Computed values

Compound  System  Functional  Remark  Result
Al(acac)(CH<sub>3</sub>)<sub>2</sub>/Ru(10-11)  acac: acetylacetonate  RPBE//rev-vdW-DF2  the same calculation in rev-vdW-DF2 missed its lab check  adsorption energy (negative if bound) -0.41 eV; formation energy (against Al(s), CH4(g), H2O(g) and H2(g)) 5.38 eV
amorphous SiO<sub>2</sub> with 4.1 OH/nm²  C6H6 adsorbed, in-plane cell area 1.45 nm²  transition-state theory on ωB97M-V//r2SCAN+rVV10  not checked against measurements; one patch of a glass that a learned potential made; the slab has a lower form  Arrhenius activation energy of molecular desorption (250 °C) 0.59 eV; log10 of the rate constant of molecular desorption in s⁻¹ (150 °C) 8.0; log10 of the rate constant of molecular desorption in s⁻¹ (250 °C) 9.4; log10 of the rate constant of molecular desorption in s⁻¹ (350 °C) 10.3; log10 of the rate constant of molecular desorption in s⁻¹ (450 °C) 10.9
low-density non-crystalline InGaZnO<sub>4</sub> (mass density 5.53 g/cm³)  O atom (neighbours Ga at 1.84 Å (which has 4 O), Ga at 1.85 Å (4 O), Zn at 2.05 Å (5 O); 3.44 Å from the defect) at an O vacancy (charge 0; the missing O was bonded to 2 In and 1 Ga; nearest metals In at 1.5 Å, In at 2.0 Å, Ga at 2.9 Å, Ga at 3.2 Å and In at 3.2 Å)  LAK on r2SCAN geometries  such values missed their lab check; a learned potential made the glass  quadrupole coupling C_Q of ¹⁷O -4.56 MHz; field-gradient asymmetry η 0.80
m-hafnium oxide  defect pair of the N interstitial and the H interstitial (N<sub>i</sub>–H<sub>i</sub>), spin-polarized, total moment 1 μB at charge state +1 and 0 μB at charge state 0, not the lowest-energy structure but a metastable one at charge state +1  DD-r2SCAN  one charge is never the lowest (negative U)  transition level above valence band (+1/0) 1.84 eV; transition level below conduction band (+1/0) 4.74 eV